[DFT-PBEsol] CrNb₂Ta₃C₆ (#156): N(E) within ~0.4 eV of E_F = 0.399 states/eV per atom, DOS spin polarization near E_F = 15.24 %, maximum spin magnetic moment on a single atom = 1.714 μ_B